DFT results

* bare amorphous InGaZnO4, surface Ga atom (bonded to 3 O, and to Co of the adsorbate; 1.9 Å below the adsorbate-free surface's top heavy atom) beside intact adsorbed CoCp(CO)2, coverage 0.86 per nm²: r2SCAN ΔSCF on r2SCAN+rVV10 geometries (remark: its lab check passed, but had no case like this; one small patch, and a learned potential made the glass; its calibration, in a metal, may not carry over; a bond of the surface opens) Ga 2p3/2 core-electron binding energy (CEBE) from the adsorbate-free substrate's vacuum level on a scale anchored to one measured line 1122.55 eV